Computed values

r²SCAN gives Eu₅Sn₃S₁₂ (Pmc2₁) a per-atom electron population of the occupied S(3p) states of 4.6 and a band center ε_3p − EF of occupied S states of -2.69 eV. r2SCAN+rVV10 predicts that Rb₂SnP₂ (Ibam) has a per-atom electron population of the occupied Rb(4p) states of 6.0, an occupied Rb 4p band center relative to the valence band maximum of -11.67 eV, a per-atom electron population of the occupied Sn(5s) states of 1.2, an occupied Sn 5s band center relative to the valence band maximum of -7.75 eV, a per-atom electron population of the occupied Sn(5p) states of 2.3 and a per-atom electron population of the occupied P(3p) states of 4.2.